Simulation summary

Formula; Case; Method; Remark; Result
ligand-exchange pathway from RhCl(PF₃)₂ + AlH₃ to RhH(PF₃)₂ + AlH₂Cl in the gas phase; -; ωB97M-V//ωB97X-D3(BJ); not checked against measurements; "ΔH_rxn at 298 K -72.2 kJ/mol; Gibbs free energy of reaction at 100 °C and 1 bar -79.6 kJ/mol; Gibbs free energy of reaction at 200 °C and 1 bar -82.1 kJ/mol; Gibbs free energy of reaction at 300 °C and 1 bar -84.7 kJ/mol; Gibbs free energy of reaction at 400 °C and 1 bar -87.3 kJ/mol"
CF on clean Cu(111); coverage 1.14 per nm², intact; r2SCAN+rVV10; -; "net atoms-in-molecules (Bader) charge on the adsorbate -0.50 e; change in work function on adsorption (ΔΦ) 0.07 eV; adsorbate spin magnetic moment from Hirshfeld partitioning (absolute value) 0.00 Bohr magnetons"